Simulation summary

HSE06 predicts that a gold–gallium defect pair (Au_Si–Ga_Si) in diamond cubic Si (net spin 2 μB at charge 0 and 1 μB at charge -1) (remark: the spin is unsure; from an extrapolated curve; such barriers missed their lab check, and real ones can be far lower) has a ΔE_b for electron capture, q = 0 (classical, from potential energy curves along the configuration coordinate) of 0.21 eV and a ΔE_b for hole capture, q = -1 (classical, from potential energy curves along the configuration coordinate) of 0.65 eV.

TASK on r²SCAN geometries gives 3C-SiC (F-43m) with In on 6.25% of the C sites (3.0×10²¹ cm⁻³) (periodic array of neutral dopants, at the undoped r2SCAN lattice, no spin-orbit coupling) (remark: not checked against measurements; the valence band edge is ill-defined) a calculated band center of the majority-spin In p states within the gap relative to E_VBM of 1.41 eV, a calculated E − E_V at the bottom of the majority-spin In p gap level of 0.92 eV, a calculated majority-spin In p gap-level top, E − E_VBM of 1.89 eV, an occupancy of the majority-spin In p level in the band gap of 92 % and an In projection of the majority-spin In p-like in-gap band of 32 %.

RPBE on r²SCAN geometries gives Pt dissolved in W2C (P-31m, No. 162) (rich limits set by the pure elements or spontaneous vacancies, ignoring other compounds) (remark: not checked against measurements) a W-rich equilibrium activation enthalpy of interstitial diffusion, with its most stable site as the zero of energy of 4.77 eV and a C-rich equilibrium activation enthalpy of interstitial diffusion, with its most stable site as the zero of energy of 4.83 eV.

PBEsol ΔSCF on r²SCAN+rVV10 geometries gives an O atom (bonded to C; one of 5 alike) of intact adsorbed Mo(CO)6 on clean GaN(10-10) (coverage 1.01 per nm²) (remark: not checked against measurements) a ΔE_B(O 1s) vs. O bonded to C in gas-phase molybdenum hexacarbonyl of -1.27 eV.

PBEsol gives the band of the bend of OH bonded to Ga (the lower in wavenumber of 2 such; one mode per cell) at the reacting site before the step O-H* + SiMe3(NMe2) → O-SiMe3* + HNMe2 on amorphous InGaZnO4 with 6.9 OH per nm² (1.2 nm² cell) (remark: such values missed their lab check in r2SCAN+rVV10; one small patch, and a learned potential made the glass) a harmonic frequency ω of 812 cm-1.

PBE0-D3(BJ)/SMD//B3LYP-D4 gives the aqueous cleavage of the Si-N bond of SiF3-N(SiH3)2 (a cluster model of silicon nitride) by H2O2 with its O-O bond intact (3 further explicit waters, etchant at 1 mol/L, an alternative to the lowest path found, associative path) (remark: this method missed its lab check; ωB97M-V's Si-N barriers are far below those from measured etch rates) a Gibbs free energy of activation ΔG‡ at 25 °C for the greatest climb from the reactants or any previously reached minimum of 52.2 kJ/mol.

rev-vdW-DF2 predicts that the loss of one H atom from adsorbed SiH2N(CH3)2 to the Co/Si-terminated CoSi2(110) surface, leaving SiHN(CH3)2* and H* has a Si-H bond length in the transition state (breaking bond) of 2.18 Å, a TS imaginary mode frequency with a frozen slab (absolute value) of 405 cm-1 and a net atomic Bader charges summed over the adsorbate in the transition state of 0.20 e.

CCSD(T)//ωB97X-D3(BJ) gives the process e⁻ + HfF4(CO) → HfF4⁻ + CO (DEA, gas phase) (remark: not checked against measurements) a reaction threshold energy from thermochemistry at 0 K of -0.12 eV.

PBEsol gives the band of the bend of OH bonded to Si (mixed with the motion of the slab's own bonds; one mode per cell) at the reacting site after the step O-SiMe3* + SiH2Cl2 → O-SiH2Cl* + SiMe3Cl (earlier: SiMe3(NMe2) binds at O-H and loses NMe2 as HNMe2) on α-cristobalite SiO2(101) with 4.9 single silanols per nm² (1.6 nm² cell) (remark: not checked against measurements; the product may have lower forms; less sure, as it couples to atoms that were held; rough, from few k-points) an IR intensity per cell summed over both in-plane directions of 290 km/mol.

optB88-vdW//rev-vdW-DF2 predicts that the bond-breaking step N2H4* → NH2NH* + hydrogen adatom on rhodium (211) with a preadsorbed CH2CHCH2 density of 2.8 nm⁻² (1.07 nm² cell) (remark: not checked against measurements; the layer rearranges into a higher form than its reference, and a lower one may exist) has a surface reaction energy ΔE, each adsorbate in its own cell of -0.16 eV.

DD-RSH-CAM predicts that a bismuth dopant on an antimony site in antimonselite (Sb2Se3) (on the 4c site with 6 Se neighbours at a mean 2.95 Å) (remark: a charge may not be stable; a further charge may be stable) has a q_max (stable charge states) of 2 e and a lowest stable charge state q of 0.00 e.

r²SCAN+rVV10 predicts that the reaction Si-C + CH3OH → Si-OCH3 + H-C of one molecule with one Si-C bond in hybrid organosilica glass (SiCOH) with CH2 substituted for one in four bridging oxygens (simulation cell Si32C16O48H32) (at one 1.86 Å bond picked for a low transition state, with the attacked Si bonded to 3 O and 1 C, and the leaving C to 2 H and 2 Si at angles of 108°, 111° and 114° to the bond) (remark: not checked against measurements; the glass is a bond-switching model) has an energy of the unreacted molecule adjacent to the bond vs. the isolated molecule and guest-free glass of -0.48 eV.